Within r2SCAN meta-GGA, the point defect Cr_i (q = 0) in CdCrIO6 (P312) (27-atom cell) (remark: not the ground state) is found to have a net spin magnetisation per cell of 9 μB and a maximum local spin moment of 2.456 μB.